Calculated properties

H atom loss on electron ionization of gaseous RhH2Cl leaving a rearranged RhHCl⁺ cation and 2 free electrons by r²SCAN-D4//ωB97X-D3(BJ) (remark: not checked against measurements; a species has a lower, rearranged form) => thermochemical threshold energy at 0 K 11.16 eV
gas-phase dissociative ionization e⁻ + SiMeBr3 → SiBr3⁺ + CH3 + 2 e⁻ by B2GP-PLYP-D3(BJ)//ωB97X-D3(BJ) (remark: not checked against measurements) => thermochemical threshold energy at 0 K 11.32 eV
gas-phase dissociative ionization e⁻ + IrMeCl → IrMe⁺ + Cl + 2 e⁻ by B2GP-PLYP-D3(BJ)//ωB97X-D3(BJ) (remark: not checked against measurements; a ground state's spin is unsure) => thermochemical threshold energy at 0 K 11.63 eV
the gas-phase ion-pair formation e⁻ + SnH2Ph → SnH2⁺ (as loosely held pieces) + Ph⁻ + e⁻ by B2GP-PLYP-D3(BJ)//ωB97X-D3(BJ) (remark: not checked against measurements) => thermochemical threshold energy at 0 K 8.79 eV